First-principles data

HSE gives the (010) surface of CsVF4 (P2/c) (ending in Cs over Cs and 4 F, from the bulk band edges) an E_vac − E_VBM of 4.5 eV. r²SCAN predicts that a randomly substituted solid solution of Cr0.5Ta0.5Si2 (P6222) has an average volume per atom of 13 A^3/atom. r²SCAN gives the (001) facet of Ag2ZrF6 (P42/mnm) (top layer Ag, then 2 F) a γ_surf of 0.2 J/m^2. r²SCAN with HSE06 band edges gives the Pd self-interstitial in Rb3PdH5 (P4/mbm) (remark: further charges may be stable) a number of unpaired electrons in the +2 charge state of 0.00, a number of unpaired electrons in the +1 charge state of 1 and a number of unpaired electrons in the 0 charge state of 0.00. r²SCAN predicts that the (001) facet of PtSi (platinum monosilicide) (P4/nmm) (top layer Pt, then Si) has a half the trace of the surface stress tensor (tensile positive) of 2.5 N/m. r²SCAN predicts that the (103) surface of Sr2PtGe (P21/m) (ending in Sr0.5Pt0.5Ge0.5 (out of Sr2PtGe) over Sr1.5Pt0.5Ge0.5 (out of Sr2PtGe) and Sr2PtGe) has a workfunction of 2.9 eV. r²SCAN with HSE06 band edges gives the H interstitial in CaTiSiO5 (calcium titanosilicate) (C2/c) (remark: further charges may be stable) a PL band width W(300 K) for hole capture by the 0 state of 0.72 eV. r²SCAN predicts that the (100) facet of YNi4As2 (P42/mnm) (top layer a half layer of Y, then Ni) has a γ_surf of 1.7 J/m^2. r²SCAN gives the (01-12) facet of LuCuO2 (R-3m) (top layer O, then LuCu) a perpendicular relaxation of the outermost oxygen atoms away from the slab's central plane of -0.12 Å. r²SCAN+rVV10 gives the (011) surface of C8H7NdO9 (P-1) (ending in H over half a plane of H and O, from the bulk band edges) (remark: 4f levels left out) an E_vac − E_VBM of 6.6 eV. r²SCAN+rVV10 on a learned potential's paths predicts that Te migration by the vacancy mechanism in Sc2Te3 (Fddd) (charge: -2, path: the easiest) has a migration barrier of 1.61 eV. HSE gives Ca on Zr's site next to Y on Zr's site in monoclinic ZrO2 (P21/c) (remark: the host may rearrange around Ca_Zr–Y_Zr(-1)) a μ_spin(q = -1) of 0 Bohr magnetons. r²SCAN+U gives a randomly substituted solid solution of CaFe0.5Ni0.5Si2O6 (C2/c) an avg. NN spacing (Ni–O) of 2.08 Å and an avg. NN spacing (Fe–O) of 2.13 Å. r²SCAN predicts that the (001) facet of HfFeGa5 (P4/mmm) (top layer 2 Ga, then Fe and, on the other side, top layer HfGa, then 2 Ga) has an average surface energy of 1.26 J/m^2 and an average tensile surface stress (τ11 + τ22)/2 of 1.8 N/m. DD-RSH-CAM predicts that antisite Ta on the Mg sublattice in corundum-type Mg4Ta2O9 (P-3c1) (Wyckoff 4d, x = 1/3, y = 2/3, z = 0.31) has a charge-state transition level (-/0) referenced to the VBM of 6.27 eV, a charge-state transition level (-/0) under the CBM of 1.59 eV, a charge-state transition level (2-/-) referenced to the VBM of 6.98 eV, a charge-state transition level (2-/-) under the CBM of 0.89 eV, a charge-state transition level (3-/2-) referenced to the VBM of 7.29 eV and a charge-state transition level (3-/2-) under the CBM of 0.58 eV. r²SCAN predicts that Pd as a dilute alloying solute in CoFe2Se4 (C2/m) (remark: it replaces Co; with a chemical potential of -0.36 eV for the replaced atom) has an E_sol relative to the pure solute element of -0.33 eV. r²SCAN with HSE06 band edges gives interstitial O in breyite (CaSiO3) (P-1) a zero-phonon line (ZPL) for electron capture at q = -1 of 3.51 eV, a lattice relaxation energy for electron capture by the -1 charge state of 1.68 eV, an average vibrational quantum for electron capture by a centre of charge -1 of 75 meV, a lower-bound estimate of the Huang–Rhys parameter S for electron trapping in charge state -1 of 22.5, a classical ΔEb for nonradiative electron capture at charge -1 of 0.50 eV and a peak emission energy Eem for electron capture at charge -1 (if radiative) of 1.83 eV. r²SCAN with HSE06 band edges gives N on Ge's site in zinc-blende GeSi (F-43m) (in the growth that favours it most) a formation energy E_f of the defect with charge +1 for a Fermi level at the top of the valence band of 4.13 eV, a formation energy E_f of the defect with charge 0 for a Fermi level at the top of the valence band of 3.97 eV, a formation energy E_f of the defect with charge -1 for a Fermi level at the top of the valence band of 4.59 eV, a formation energy E_f of the defect with charge -2 for a Fermi level at the top of the valence band of 5.77 eV and a formation energy E_f of the defect with charge -3 for a Fermi level at the top of the valence band of 7.11 eV. r²SCAN+rVV10 with HSE06 band edges gives a S vacancy in ordered Sb2Se1.5S1.5 (Pmc21) (2b site (0.5, 0.45, 0.27), under growth conditions most favorable to the defect) (remark: further charges may be stable) a formation energy E_f of the defect with charge +2 for a Fermi level at the top of the valence band of -0.91 eV, a formation energy E_f of the defect with charge +1 for a Fermi level at the top of the valence band of 0.43 eV and a formation energy E_f of the defect with charge 0 for a Fermi level at the top of the valence band of 1.12 eV. HSE gives Ti at the Hf position next to Mg at the Hf position in ordered Hf0.5Zr0.5O2 (Pc) (ordered mixed crystal) an Eb for EF at midgap (positive = bound) of 0.20 eV and an Eb for EF at the CBM (positive = bound) of -0.51 eV. r²SCAN+rVV10 with HSE06 band edges gives N at the Se position in CdAlAsSe (R3m) (in the growth environment that most promotes this defect) a formation energy E_f of the defect with charge 0 for a Fermi level at the top of the valence band of 3.58 eV and a formation energy E_f of the defect with charge -1 for a Fermi level at the top of the valence band of 3.65 eV. r²SCAN+rVV10 predicts that Ba4PtCu (P2/m) has an E_exfol of 30.7 meV/Å^2, an E_exfoliation of 188 meV per atom, a monolayer DOS at EF of 0.82 per eV per atom, a monolayer work function of 2.55 eV and a layer thickness z_max − z_min from atomic coordinates of 3.32 Å. r²SCAN predicts that a neutral Si vacancy in Sc2W3Si4 (Pnma) (Si-rich growth conditions, 4c site at fractional coordinates (0.3, 0.25, 0.14)) has an unrelaxed defect formation energy of 3.02 eV and a ΔM_tot of 0.0 Bohr magnetons. r²SCAN gives the (010) facet of Ca5Ge3O11 (P-1) (top layer 2 O (out of GeO2), then Ca, Ge (out of GeO2) and O, from the bulk band edges) an E_vac − E_VBM of 5.9 eV.